| compound | case | functional | remark | isotropic ²⁷Al hyperfine coupling a [MHz] | axial ²⁷Al hyperfine coupling b (A∥ = a + 2b) [MHz] |
|---|---|---|---|---|---|
| wurtzite AlN | Ge–Ga complex (Ge_Al–Ga_Al), charge 0, spin 1/2, about Cs symmetry, nucleus: Al with 4 N at 1.89 to 1.91 Å, 2.93 Å from the atom with the most spin, mean of 2 alike | PBEsol on HSE06 geometries | this charge is never the stable one; the isotropic part lacks core polarization | -6.18 | 1.28 |